With HSE06, we obtain for an iron interstitial neighboring substitutional germanium (Fe$_{i}$–Ge$_{Si}$) in Si (net magnetization 3 μB (q = +1), 2 μB (q = 0)) (remark: the pair isn't bound at some charges; such values missed their lab check) a relaxation energy (charge +1, from the geometry of charge 0) of 0.10 eV, a Huang Rhys factor (charge +1, from the geometry of charge 0) of 3.9, an effective phonon energy (charge +1, along the +1/0 configuration coordinate) of 27 meV, a relaxation energy (charge 0, from the geometry of charge +1) of 0.10 eV, a Huang Rhys factor (charge 0, from the geometry of charge +1) of 3.7 and an effective phonon energy (charge 0, along the +1/0 configuration coordinate) of 27 meV.

With DD-r2SCAN, we obtain for a hafnium dopant on a silicon site neighboring a fluorine dopant on an oxygen site (Hf$_{Si}$–F$_{O}$) in α-quartz SiO$_2$ (P3$_2$21) (total magnetization (μB): 1 for q = 0, 0 for q = -1, metastable minimum for q = 0) (remark: one charge is never the lowest (negative U); it has rearranged away from the named sites; such values missed their lab check) a relaxation energy (charge 0, from the geometry of charge -1) of 2.09 eV and a relaxation energy (charge -1, from the geometry of charge 0) of 3.47 eV.

With DD-r2SCAN, we obtain for a zinc-site vacancy neighboring an aluminum dopant on a zinc site (V$_{Zn}$–Al$_{Zn}$) in InGaZnO$_4$ (P2/m) (cation-ordered structure, total magnetic moment 1 μB for q = +2 and 0 μB for q = +1) (remark: one charge is never the lowest (negative U); such values missed their lab check) a relaxation energy (charge +2, from the geometry of charge +1) of 1.46 eV, a Huang Rhys factor (charge +2, from the geometry of charge +1) of 40, an effective phonon energy (charge +2, along the +2/+1 configuration coordinate) of 33 meV, a relaxation energy (charge +1, from the geometry of charge +2) of 1.64 eV, a Huang Rhys factor (charge +1, from the geometry of charge +2) of 42 and an effective phonon energy (charge +1, along the +2/+1 configuration coordinate) of 36 meV.

With DD-r2SCAN, we obtain for substitutional technetium (Tc$_{C}$) in cubic diamond (C) (net magnetization 2 μB (q = +1), 1 μB (q = 0)) (remark: such values missed their lab check) a relaxation energy (charge +1, from the geometry of charge 0) of 0.04 eV, a Huang Rhys factor (charge +1, from the geometry of charge 0) of 0.41, an effective phonon energy (charge +1, along the +1/0 configuration coordinate) of 97 meV, a relaxation energy (charge 0, from the geometry of charge +1) of 0.04 eV, a Huang Rhys factor (charge 0, from the geometry of charge +1) of 0.41 and an effective phonon energy (charge 0, along the +1/0 configuration coordinate) of 98 meV.

Calculations on a silver dopant on a silicon site (Ag$_{Si}$) in zinc-blende SiGe (F$\bar{4}$3m) (atomically ordered alloy, net magnetization 2 μB/cell (q = -1), 1 μB/cell (q = -2)) with r2SCAN (remark: the spin is unsure; such values missed their lab check) yield a relaxation energy (charge -1, from the geometry of charge -2) of 0.06 eV, a Huang Rhys factor (charge -1, from the geometry of charge -2) of 5.7, an effective phonon energy (charge -1, along the -1/-2 configuration coordinate) of 11 meV, a relaxation energy (charge -2, from the geometry of charge -1) of 0.07 eV, a Huang Rhys factor (charge -2, from the geometry of charge -1) of 5.2 and an effective phonon energy (charge -2, along the -1/-2 configuration coordinate) of 14 meV.

Calculations on As on Zn's site in wurtzite ZnO (P63mc) (net spin 0 μB at charge +3 and 1 μB at charge +2) with DD-r2SCAN (remark: one charge is never the lowest (negative U); such values missed their lab check) yield a relaxation energy (charge +3, from the geometry of charge +2) of 1.79 eV, a Huang Rhys factor (charge +3, from the geometry of charge +2) of 37, an effective phonon energy (charge +3, along the +3/+2 configuration coordinate) of 47 meV, an effective phonon energy (charge +2, along the +3/+2 configuration coordinate) of 34 meV and an emission width at 0 K (hole capture at charge +2) of 0.67 eV.

Calculations on a magnesium dopant on a silicon site neighboring a carbon-on-silicon antisite defect (Mg$_{Si}$–C$_{Si}$) in 4H-SiC (P6$_3$mc) (at the h site of Si and the k site of Si, spin moment 3 μB in charge state +1 and 2 μB in charge state 0) with HISS (remark: the spin is unsure; such values missed their lab check) yield a relaxation energy (charge +1, from the geometry of charge 0) of 0.39 eV, a Huang Rhys factor (charge +1, from the geometry of charge 0) of 6.1, an effective phonon energy (charge +1, along the +1/0 configuration coordinate) of 56 meV, a relaxation energy (charge 0, from the geometry of charge +1) of 0.44 eV, a Huang Rhys factor (charge 0, from the geometry of charge +1) of 6.4 and an effective phonon energy (charge 0, along the +1/0 configuration coordinate) of 62 meV.

Calculations on a scandium-site vacancy (V$_{Sc}$) in C-type Sc$_2$O$_3$ (6-coordinate Sc site, mean Sc–O bond length 2.12 Å, spin-only moments 1 μB (charge -2) and 0 μB (charge -3)) with HISS (remark: one charge is never the lowest (negative U); such values missed their lab check) yield a relaxation energy (charge -2, from the geometry of charge -3) of 1.43 eV, a Huang Rhys factor (charge -2, from the geometry of charge -3) of 27, an effective phonon energy (charge -2, along the -2/-3 configuration coordinate) of 48 meV, a relaxation energy (charge -3, from the geometry of charge -2) of 1.50 eV, a Huang Rhys factor (charge -3, from the geometry of charge -2) of 26 and an effective phonon energy (charge -3, along the -2/-3 configuration coordinate) of 53 meV.

Calculations on a nitrogen interstitial (N$_{i}$) in α-Al$_2$O$_3$ (R$\bar{3}$c) (net magnetization 1 μB (q = +2), 2 μB (q = +1)) with DD-r2SCAN (remark: the same atoms are lower as another defect; a lower electronic state was found; such values missed their lab check) yield a relaxation energy (charge +2, from the geometry of charge +1) of 2.84 eV and a relaxation energy (charge +1, from the geometry of charge +2) of 6.11 eV.

With DD-r2SCAN, we obtain for Mn on Ga's site next to S on N's site in wurtzite GaN (P63mc) (net spin 4 μB at charge +1 and 5 μB at charge 0, in a metastable form at charge +1) (remark: such values missed their lab check) a relaxation energy (charge +1, from the geometry of charge 0) of 0.64 eV, a Huang Rhys factor (charge +1, from the geometry of charge 0) of 13, an effective phonon energy (charge +1, along the +1/0 configuration coordinate) of 45 meV, a relaxation energy (charge 0, from the geometry of charge +1) of 0.74 eV, a Huang Rhys factor (charge 0, from the geometry of charge +1) of 15 and an effective phonon energy (charge 0, along the +1/0 configuration coordinate) of 45 meV.

With HSE06, we obtain for a hydrogen interstitial neighboring a titanium dopant on a hafnium site (H$_{i}$–Ti$_{Hf}$) in monoclinic HfO$_2$ (net magnetization 1 μB (q = -2), 2 μB (q = -3)) (remark: the pair isn't bound at some charges; from an extrapolated curve; such values missed their lab check) a relaxation energy (charge -3, from the geometry of charge -2) of 0.93 eV and a Huang Rhys factor (charge -3, from the geometry of charge -2) of 18.

With HISS, we obtain for substitutional nitrogen neighboring substitutional aluminum (N$_{Ge}$–Al$_{Ge}$) in Ge (net magnetization 0 μB (q = 0), 1 μB (q = -1)) (remark: one charge is never the lowest (negative U); from an extrapolated curve; such values missed their lab check) a relaxation energy (charge -1, from the geometry of charge 0) of 0.49 eV and a Huang Rhys factor (charge -1, from the geometry of charge 0) of 37.

Calculations on a magnesium dopant on a silicon site neighboring a hafnium dopant on a silicon site (Mg$_{Si}$–Hf$_{Si}$) in β-Si$_3$N$_4$ (net magnetization 0 μB (q = 0), 1 μB (q = -1)) with r2SCAN (remark: such values missed their lab check) yield a relaxation energy (charge -1, from the geometry of charge 0) of 3.48 eV.

With HISS, we obtain for Ga on Al's site next to a vacancy of N in wurtzite AlN (P63mc) (net spin 0 μB at charge -1 and 1 μB at charge -2, in a metastable form at charge -1) (remark: a lower electronic state was found; such values missed their lab check) a relaxation energy (charge -1, from the geometry of charge -2) of 0.90 eV, a Huang Rhys factor (charge -1, from the geometry of charge -2) of 25, an effective phonon energy (charge -1, along the -1/-2 configuration coordinate) of 30 meV, a relaxation energy (charge -2, from the geometry of charge -1) of 1.00 eV, a Huang Rhys factor (charge -2, from the geometry of charge -1) of 24 and an effective phonon energy (charge -2, along the -1/-2 configuration coordinate) of 36 meV.

Calculations on Fe on Ti's site in anatase TiO2 (I41/amd) (net spin 5 μB at charge -1 and 4 μB at charge -2) with HSE06 (remark: such values missed their lab check) yield a relaxation energy (charge -1, from the geometry of charge -2) of 0.73 eV, a Huang Rhys factor (charge -1, from the geometry of charge -2) of 9.7, an effective phonon energy (charge -1, along the -1/-2 configuration coordinate) of 67 meV and an effective phonon energy (charge -2, along the -1/-2 configuration coordinate) of 61 meV.

With HSE06, we obtain for a cobalt dopant on a hafnium site (Co$_{Hf}$) in hafnon (HfSiO$_4$) (net magnetization 4 μB (q = -1), 3 μB (q = -2)) (remark: such values missed their lab check) a relaxation energy (charge -1, from the geometry of charge -2) of 0.97 eV, a Huang Rhys factor (charge -1, from the geometry of charge -2) of 21, an effective phonon energy (charge -1, along the -1/-2 configuration coordinate) of 37 meV, a relaxation energy (charge -2, from the geometry of charge -1) of 0.99 eV, a Huang Rhys factor (charge -2, from the geometry of charge -1) of 24 and an effective phonon energy (charge -2, along the -1/-2 configuration coordinate) of 33 meV.

Calculations on Rh on In's site in zinc-blende InP (F-43m) with DD-RSH-CAM (remark: a charge may not be stable; unreliable, as a larger cell changes the relaxation energy greatly) yield a relaxation energy (electron capture at charge +1) of 0.29 eV.

Calculations on a bromine dopant on an oxygen site (Br$_{O}$) in monoclinic Ga$_2$O$_3$ (3-coordinate O site, mean O–Ga bond length 1.91 Å, spin-only moments 1 μB (charge +2) and 0 μB (charge +1)) with HISS (remark: one charge is never the lowest (negative U); such values missed their lab check) yield a relaxation energy (charge +2, from the geometry of charge +1) of 1.27 eV, a Huang Rhys factor (charge +2, from the geometry of charge +1) of 39, an effective phonon energy (charge +2, along the +2/+1 configuration coordinate) of 28 meV, a relaxation energy (charge +1, from the geometry of charge +2) of 1.52 eV, a Huang Rhys factor (charge +1, from the geometry of charge +2) of 40 and an effective phonon energy (charge +1, along the +2/+1 configuration coordinate) of 34 meV.

With HSE06, we obtain for a fluorine dopant on an oxygen site (F$_{O}$) in hexagonal La$_2$O$_3$ (6-coordinate O site, mean O–La bond length 2.73 Å, spin-only moments 0 μB (charge +1) and 1 μB (charge 0)) (remark: from an extrapolated curve; such values missed their lab check) a relaxation energy (charge 0, from the geometry of charge +1) of 0.82 eV and a Huang Rhys factor (charge 0, from the geometry of charge +1) of 24.

Calculations on Ni on Zn's site in ZnTe (F-43m) (net spin 2 μB at charge 0 and 1 μB at charge -1) with HSE06 (remark: such values missed their lab check) yield a relaxation energy (charge 0, from the geometry of charge -1) of 0.16 eV, a Huang Rhys factor (charge 0, from the geometry of charge -1) of 13, an effective phonon energy (charge 0, along the 0/-1 configuration coordinate) of 11 meV, a relaxation energy (charge -1, from the geometry of charge 0) of 0.16 eV, a Huang Rhys factor (charge -1, from the geometry of charge 0) of 12 and an effective phonon energy (charge -1, along the 0/-1 configuration coordinate) of 11 meV.

Calculations on a silver dopant on a hafnium site (Ag$_{Hf}$) in HfZrO$_4$ (Pc) (net magnetization 0 μB (q = -1), 1 μB (q = -2)) with HISS (remark: such values missed their lab check) yield a relaxation energy (charge -1, from the geometry of charge -2) of 1.16 eV, a Huang Rhys factor (charge -1, from the geometry of charge -2) of 23, an effective phonon energy (charge -1, along the -1/-2 configuration coordinate) of 45 meV, a relaxation energy (charge -2, from the geometry of charge -1) of 1.31 eV, a Huang Rhys factor (charge -2, from the geometry of charge -1) of 27 and an effective phonon energy (charge -2, along the -1/-2 configuration coordinate) of 43 meV.

Calculations on a carbon dopant on an oxygen site (C$_{O}$) in monoclinic ZrO$_2$ (P2$_1$/c) (3-coordinate O site, mean O–Zr bond length 2.09 Å, spin-only moments 1 μB (charge +3) and 2 μB (charge +2)) with HISS (remark: it has rearranged away from the named sites; one charge is never the lowest (negative U); the spin is unsure; such values missed their lab check) yield a relaxation energy (charge +3, from the geometry of charge +2) of 2.22 eV.

Calculations on a manganese dopant on a boron site (Mn$_{B}$) in BN (F$\bar{4}$3m) (total magnetization (μB): 3 for q = +1, 4 for q = 0, metastable minimum for q = +1) with DD-r2SCAN (remark: such values missed their lab check) yield a relaxation energy (charge +1, from the geometry of charge 0) of 0.58 eV, a Huang Rhys factor (charge +1, from the geometry of charge 0) of 7.3, an effective phonon energy (charge +1, along the +1/0 configuration coordinate) of 67 meV, a relaxation energy (charge 0, from the geometry of charge +1) of 0.62 eV, a Huang Rhys factor (charge 0, from the geometry of charge +1) of 7.5 and an effective phonon energy (charge 0, along the +1/0 configuration coordinate) of 73 meV.

Calculations on an oxygen-site vacancy (V$_{O}$) in rhombohedral LaAlO$_3$ (net magnetization 1 μB (q = +1), 0 μB (q = 0)) with HSE06 (remark: such values missed their lab check) yield a relaxation energy (charge +1, from the geometry of charge 0) of 1.08 eV, a Huang Rhys factor (charge +1, from the geometry of charge 0) of 24, an effective phonon energy (charge +1, along the +1/0 configuration coordinate) of 39 meV, a relaxation energy (charge 0, from the geometry of charge +1) of 1.02 eV, a Huang Rhys factor (charge 0, from the geometry of charge +1) of 22 and an effective phonon energy (charge 0, along the +1/0 configuration coordinate) of 39 meV.